DFT results

According to r²SCAN, AgTiO(PO₄) (silver titanyl phosphate) (C2/c, no. 15) has a mean Bader basin volume (Ag) of 17.6 Å³, a mean Bader basin volume (Ti) of 6.9 Å³, a mean Bader basin volume (P) of 2.8 Å³ and a mean Bader basin volume (O) of 13.2 Å³.
According to r²SCAN, TiMn₂Rh₃ (P4/mmm, no. 123) has a mean Bader basin volume (Ti) of 8.9 Å³, a mean Bader basin volume (Mn) of 10.9 Å³ and a mean Bader basin volume (Rh) of 18.4 Å³.
According to r²SCAN, Rb₃B₆O₁₀Cl (R3m, no. 160) has a mean Bader basin volume (Rb) of 25.3 Å³, a mean Bader basin volume (B) of 1.4 Å³, a mean Bader basin volume (O) of 15.1 Å³ and a mean Bader basin volume (Cl) of 39.6 Å³.
According to r²SCAN, Sc2RhAu (P4/mmm) has a mean Bader basin volume (Sc) of 10.6 Å³, a mean Bader basin volume (Rh) of 24.4 Å³ and a mean Bader basin volume (Au) of 26.4 Å³.